When a Si atom (bonded to 3 H and N) of intact adsorbed SiH3(NiPr2) on Al2O3 (amorphous, 7.2 surface F per nm²) (coverage = 0.90/nm2) is calculated with HSE06 ΔSCF on r2SCAN+rVV10 geometries (remark: not checked against measurements; one small patch, and a learned potential made the glass; the surface is metastable, as it has a lower form; a bond of the surface opens), the shift in Si 2p3/2 binding energy from that of Si bonded to 3 H and N in SiH3(NiPr2) vapor is 1.42 eV.
We ran r2SCAN+rVV10//rev-vdW-DF2 on the reaction Co(tmeda)(CH3)Cl* → Co(tmeda)Cl* + CH3* on Al/Co-terminated CoAl(110) (tmeda: tetramethylethylenediamine) (remark: this method puts whole depositions too far uphill; the energy of spin polarization is rev-vdW-DF2's; the slab's lower magnetic state isn't used) and found that its reaction energy at infinite separation of the adsorbed species is -0.77 eV.
We ran optB88-vdW//rev-vdW-DF2 on the reaction TiI* + H* → Ti* + HI* on Al-terminated γ-TiAl(110) (remark: the same calculation in rev-vdW-DF2 missed its lab check; no saddle was found on the path; the top lies below the separated reactants or products) and found that its proposed-path barrier height with the reactants adsorbed far apart as the zero of energy is 2.55 eV.
When the second transition state in the aqueous cleavage of the Si-C bond of Si(OH)F2-CH2SiH3 (a cluster model of SiC or SiCO) by acid hydrolysis with H3O⁺ (3 further explicit waters, etchant at 1 mol/L, associative path; at this point: Si-C breaks and 3 H transfers) is calculated with B3LYP-D4/C-PCM, the length of the Si–C bond to the leaving group is 2.005 Å and the modulus of the imaginary frequency ωi is 475 1/cm.
We ran transition-state theory on rev-vdW-DF2//r2SCAN+rVV10 on the reaction Hf(NMe2)4 → C8H23HfN4* + H* (by C-H scission; Hf(NMe2)4 = tetrakis(dimethylamido)hafnium) at a full inhibitor layer of 1,3-dimethylimidazol-2-ylidene (bound by IMe → C5H7N2* + ½ H2; 3.8 per nm²) on bare Ru(0001) surface (1.57 nm² surface unit cell, gas-phase pressure of 10 Pa) (remark: not checked against measurements; a higher saddle may lie on the way; a product has no bond to the surface, and might desorb; with estimated vibrations) and found that its log10 of the reverse rate constant in s⁻¹ at 250 °C is -3.8.
We ran r2SCAN+rVV10 on lone gallium atom on a free-standing one-layer 1H-MoSe2 membrane with a small pore of two neighbouring missing Se columns (remark: not checked against measurements; leaving the opening costs more) and found that its ΔE‡ for passage through the sheet, relative to the landing site is 0.12 eV.
We ran RPBE//rev-vdW-DF2 on PFO(ads) → PO(ads) + F(ads) on the Mo(110) surface and found that its activation energy from the adsorbed reactant is 0.74 eV.
We ran ωB97M-V//ωB97X-D3(BJ) on gaseous GaCl2(AsH3) (name: (arsine)dichlorogallium) and found that its contribution of gallium 4s atomic orbitals to the molecular orbital that loses an electron on vertical ionization is 36 %, its contribution of chlorine 3p atomic orbitals to the molecular orbital that loses an electron on vertical ionization is 27 %, its contribution of gallium 4p atomic orbitals to the molecular orbital that loses an electron on vertical ionization is 21 %, its contribution of arsenic 4p atomic orbitals to the molecular orbital that loses an electron on vertical ionization is 4 %, its proportion of the orbital vacated on vertical ionisation lying outside the occupied shells of the free atoms is 6 % and its √⟨r²⟩ of the orbital emptied upon vertical ionization is 2.1 Å.
When polar orthorhombic (Pca21) ZrO2 with Gd on 6.25% of the cation sites, Ge on 3.12% of the cation sites and compensating vacancies on 1.56% of the O sites (stress-free, one quasi-random Zr29Gd2GeO63 cell, uniform polarization reversal with oxygen crossing the cation planes, through Pbcm) is calculated with r2SCAN+rVV10, the mean displacement of the anion sublattice relative to the cation sublattice is 0.762 Å and the average dynamical charge per anion along the switching path is -2.00 e.
We ran RPBE//r2SCAN+rVV10 on the removal of one surface atom as SiBr4(g) on H-terminated Si(110) surface, one H atop each top Si atom, after Br substitution of 4.8 H nm⁻² (surface area of 1.25 nm² per cell) (remark: not checked against measurements; an upper bound) and found that its energy required for removal at the least strongly held site found, any ligands being taken from the surface is 4.02 eV.
We ran rev-vdW-DF2 on the decomposition of adsorbed SiIOCH(CH2N(CH3)2)(CH3) to adsorbed dmap and SiI on silicon-terminated NiSi2(111) (dmap: 1-dimethylamino-2-propoxide) (remark: this method missed its lab check) and found that its activation energy from the adsorbed reactant is 0.25 eV.
We ran CCSD(T)//PBE0-D3(BJ) on the gas-phase reaction Hf(OEt)4 + HF → HfF(OEt)3 + EtOH (remark: not checked against measurements) and found that its 298 K reaction enthalpy is -42.4 kJ mol⁻¹.
We ran rev-vdW-DF2 on H transfer to the surface, BHOC(CF3)(CHC(CF3)(O))* → BOC(CF3)(CHC(CF3)(O))* + H*, on Rh(211) and found that its B-H bond length in the transition state (breaking bond) is 1.79 Å, its ν_imag of the transition state (magnitude, slab frozen) is 373 1/cm, its net Bader charge on the adsorbate in the activated complex is -0.74 e and its ΔZPE‡ (forward) is -0.02 eV.
We ran ωB97M-V//ωB97X-D3(BJ) on the gas-phase dissociative ionization e⁻ + GaMe2(NiPr2) → GaMe2 + NiPr2⁺ (rearranged) + 2 e⁻ (remark: not checked against measurements) and found that its thermochemical threshold at 0 K is 8.44 eV.
When the reaction SiH3Cl* → SiH3* + Cl* on Si-terminated C54-TiSi2(111) is calculated with rev-vdW-DF2 (remark: this method missed its lab check; a pose with a barely broken bond is lower), the activation energy from the adsorbed reactant is 0.22 eV.
We ran ωB97X-D3(BJ) on gaseous WCl2Br3⁻ (triplet, anion of: tribromodichlorotungsten) and found that its zero point energy (ZPE) is 0.135 eV, its lowest harmonic vibrational frequency is 56 1/cm and its highest vibrational frequency in the harmonic approximation is 394 1/cm.
When an O dangling bond (backed by one Si) near the interface of SiO2 on the polar faces of 4H-SiC (3.3 Å deep in amorphous SiO2 measured from interface 1, SiO2 on the (0001) Si face of 4H-SiC) is calculated with HISS (remark: one site in one model; the same calculation in HSE06 missed its lab check), the 0/-1 trap level above the valence band edge of 4H-SiC is 1.53 eV.
When iridium (Ir) in No. 225 (under uniaxial strain perpendicular to (111), in-plane lattice parameters fixed) is calculated with r²SCAN, the energy relative to the unstrained structure at 1.2% tensile strain is 4.7 meV/atom, the energy relative to the unstrained structure at 3% tensile strain is 27.3 meV/atom and the energy relative to the unstrained structure at 6% tensile strain is 99.4 meV/atom.
When the gas-phase reaction SiH3(OSiMe3) → SiH3 + OSiMe3 is calculated with r2SCAN-D4//PBE0-D3(BJ) (remark: not checked against measurements), the bond-breaking enthalpy at 298 K is 500.9 kJ mol⁻¹.
We ran PBEsol on rescaled r2SCAN geometries on a neutral aluminum vacancy (V_Al) in nickel monoaluminide (NiAl) in No. 221 (reconstructed geometry, one Ni leaves its site to form an antisite Ni_Al, μ_Al = μ(pure Al)) (remark: not checked against measurements) and found that its formation energy E_f is 2.21 eV.
We ran harmonic transition-state theory on optB88-vdW//rev-vdW-DF2 on CH3N(C)CHCN(C)CH3* → CH3N(C)CHC* + CH3NC* on Co(0001) (remark: the same calculation in rev-vdW-DF2 missed its lab check on barriers) and found that its log10 kf(200 °C) in s⁻¹ is 6.1, its log10 kf(300 °C) in s⁻¹ is 7.3, its log10 kf(400 °C) in s⁻¹ is 8.2 and its log10 of the reverse reaction rate per site in s⁻¹ at unit coverages and 300 °C is 3.2.
We ran LC-ωPBE-D3(BJ)/SMD//B3LYP-D4 on the aqueous cleavage of the Si-O bond of Si-OH at a corner of the cage Si4O6, whose other corners bear H (a cluster model of SiO2) by HF (3 additional explicit water molecules, 1 M etchant, associative mechanism) (remark: this method missed its lab check) and found that its Gibbs energy ΔG at 25 °C of the third intermediate (an adduct) referenced to infinitely separated reactants is 16.3 kJ mol⁻¹ and its free energy of the fourth transition state (Si–O bond breaking with hydrogen transfer) with respect to the isolated reactants at 25 °C is 34.3 kJ mol⁻¹.
When one Mo atom on free-standing monolayer 1H-MoS2 with Re in place of one Mo is calculated with RPBE on r2SCAN+rVV10 geometries (remark: not checked against measurements; assumes that the spin changes freely; a lower state that displaces an atom of the sheet isn't counted), the penetration barrier through the sheet from the most stable site is 2.75 eV.
We ran rev-vdW-DF2 on an ordered monolayer of the alcohol C18H38O (R-OH → RO* + H*, R = octadecyl, H* on a surface anion) on bare anatase TiO2(101) (remark: not checked against measurements; a small difference, which magnifies errors; at one density or more, protons moved, so the layer isn't quite the equation's product) and found that its differential reaction energy per molecule from 2.58 to 3.45 molecules/nm² (negative = favorable) is -2.4 eV and its differential reaction energy per molecule from 3.45 to 5.17 molecules/nm² (negative = favorable) is -2.5 eV.
When N on O's site in Si2N2O in Cmc21 (charge 0, spin 1/2, about Cs symmetry, nucleus: Si with 1 O at 1.62 Å and 3 N at 1.72 Å, 4.17 Å from the atom with the most spin, mean of 2 alike) is calculated with DD-PBE0 on HSE06 geometries, the spin density integrated over the atom's Voronoi cell is 0.003 electrons.
We ran optB86b-vdW on r2SCAN geometries on interstitial tungsten diffusion in moly disilicide (MoSi2) in No. 139 (remark: not checked against measurements; may not be converged with the cell's size) and found that its dissolution energy of W at the rate-limiting saddle point (reference: bulk tungsten) is 8.86 eV.
We ran RPBE//rev-vdW-DF2 on Al(N(CH3)2)2Cl* → Al(N(CH3)2)Cl* + N(CH3)2* on the Al/Ir-terminated IrAl(110) surface (remark: this method puts whole depositions too far uphill) and found that its reaction energy at infinite separation of the adsorbed species is 0.08 eV.
We ran PBE0-D3(BJ)//ωB97X-D3(BJ) on the gas-phase dissociative ionization e⁻ + MgH(iPr) → MgH + iPr⁺ + 2 e⁻ (remark: not checked against measurements) and found that its thermochemical threshold at 0 K is 9.34 eV.
When the gas-phase reaction CH3CH(OH)CH2NCH2 → CH3CHOH + CH2NCH2 is calculated with CCSD(T)//PBE0-D3(BJ) (remark: not checked against measurements), the ΔHr(T = 298 K) is 319.1 kJ mol⁻¹.
When a silicon-on-boron substitution (Si_B) in Al7BN8 in No. 8 (ordered alloy) is calculated with HSE (remark: this charge state isn't settled), the shortest Si–N bond length, q = +1 is 1.78 Å, the off-centre displacement of the Si atom at charge +1 is 0.04 Å, the shortest Si–N bond length, q = -1 is 1.76 Å and the off-centre displacement of the Si atom at charge -1 is 0.07 Å.
When an O atom (bonded to 2 In and 1 Ga at 1.87 to 2.15 Å) in low-density amorphous InGaZnO4 (4.75 g/cm³) (defect-free quenched configuration #8) is calculated with r2SCAN with semicore states (remark: such values missed their lab check; a learned potential made the glass), the C_Q (e²qQ/h) of ¹⁷O is 4.84 MHz.
When a selenium-on-oxygen substitution (Se_O) in B4 zinc monoxide (q = +2) is calculated with r²SCAN (remark: such values missed their lab check, which had only other elements), the initial-state chemical shift of the zinc 2p binding energy for one atom 2.4 Å from the centre of the defect, referenced to the perfect lattice is 1.42 eV, the initial-state contribution to the Zn 2p XPS binding-energy shift from the pristine crystal, averaged over 2 atoms 2.5 Å from the defect centre is 1.54 eV, the initial-state chemical shift of the zinc 2p binding energy for one atom 2.6 Å from the centre of the defect, referenced to the perfect lattice is 1.61 eV, the initial-state chemical shift of the zinc 2p binding energy for one atom 3.3 Å from the centre of the defect, referenced to the perfect lattice is 1.11 eV, the initial-state chemical shift of the zinc 2p binding energy for one atom 3.4 Å from the centre of the defect, referenced to the perfect lattice is 1.11 eV and the initial-state chemical shift of the zinc 2p binding energy for one atom 5.0 Å from the centre of the defect, referenced to the perfect lattice is 1.68 eV.